Simulation summary

DFT (r2SCAN) predicts that Ga2AuCa2 (space group C2/m, No. 12) has a states at the Fermi level per eV per atom of its element (Ca 3d) of 0.43, a states at the Fermi level per eV per atom of its element (Au 5d) of 0.095, a states at the Fermi level per eV per atom of its element (Ga 4s) of 0.030 and a states at the Fermi level per eV per atom of its element (Ga 4p) of 0.81.

DFT (r2SCAN) gives NiTi3C (space group Cmcm, No. 63) a states at the Fermi level of 0.66 per eV per atom.